Computed values

formula	case	theory	remark	result
α-quartz SiO2(10-10) with 7.6 vicinal silanols per nm²	etch step (*O)3Si(OH) + HF(g) → (*O)3SiF + H2O(g) (HF replacing OH), supercell cross-section 1.31 nm²	RPBE//r²SCAN+rVV10	r2SCAN+rVV10 missed its lab check on barriers	E(TS) − E(adsorbed reactants) 1.43 eV; transition state energy ETS referenced to the free reactants 1.11 eV; transition-state energy relative to the adsorbed products 1.51 eV
otherwise H-covered Si(001)-2×1	reaction GeH3* + H* → GeH2* + H2(g) (elimination from an adsorbed fragment; the group's H leaves with the other site's H) at neighbouring atoms of two dimers in one row (Si-GeH3 and Si-H), 2.36 nm² cell	rev-vdW-DF2//r²SCAN+rVV10	not checked against measurements	E_act 2.61 eV; barrier for the back reaction of the adsorbed products 1.71 eV
amorphous Si3N4 with 4.3×10¹⁴ cm⁻² NH2 and 4.3×10¹⁴ cm⁻² NH	reaction butanal → C4H8O* (in which the surface's Si-N bond parts), simulation cell cross-section 1.16 nm²	optB88-vdW//r²SCAN+rVV10	r2SCAN+rVV10 missed its lab check on barriers; its edge-sharing tetrahedra may be unusually reactive; one patch of a glass that a learned potential made; the slab has a lower form	ETS − EIS, with the adsorbed state as initial state (IS) 0.89 eV; ΔETS (vs. separated reactants) 0.09 eV
pristine TiN(100) surface	reaction SiMe2(NMe2)2 → SiMe2(NMe2)* + NMe2* (dissociative adsorption), periodic surface cell, 1.16 nm²	r²SCAN+rVV10	this method missed its lab check on barriers; crowded by its periodic images; its electronic state is in doubt	surface reaction barrier from the adsorbed reactant, E_act 0.41 eV; overall activation energy, largest rise from any state to a later one 0.41 eV
hydroxylated monoclinic ZrO2(001), with 7.5 bridging OH per nm²	etch step *Zr + *OH + HCl(g) → *Zr-Cl + H2O(g) (HCl turning OH into H2O), 1.07 nm² cell	r²SCAN+rVV10	not checked against measurements; no saddle was found; the barrier from the intact adsorbed state is unknown	ΔE‡ relative to the initial state of the path 0.00 eV
clean Si0.5Ge0.5(001)-(2×1) surface of a layer commensurate with the silicon lattice (−2.0% in-plane strain)	reaction AsH3(g) → AsH2* + H* (dissociative adsorption) at the two atoms of one dimer (bare Si and bare Si), periodic surface cell, 2.36 nm²	RPBE//r²SCAN+rVV10	r2SCAN+rVV10 missed its lab check on barriers; one random arrangement of the alloy	surface reaction barrier from the adsorbed reactant, E_act 0.69 eV; relative energy of the transition state (zero = separated reactants) 0.25 eV; Ea,rev 1.98 eV
hydroxylated α-Al2O3(0001), with 5.1 terminal OH and 5.1 bridging OH per nm²	etch step *Al + *OH + HF(g) → *Al-F + H2O(g) (HF turning OH into H2O), 1.37 nm^2 surface supercell	RPBE//r²SCAN+rVV10	not checked against measurements	forward activation barrier starting from the adsorbed reactant 0.24 eV; apparent activation barrier relative to the separated reactants -0.22 eV; ETS − E_products(ads) 0.62 eV; overall barrier including desorption (largest rise from any state to a later one) 0.28 eV
clean molybdenum (110) surface	reaction benzotriazole → C6H4N3* + H* (by N-H scission), simulation cell cross-section 1.12 nm²	r²SCAN+rVV10	this method missed its lab check on barriers	ETS − EIS, with the adsorbed state as initial state (IS) 0.99 eV; ΔETS (vs. separated reactants) -3.10 eV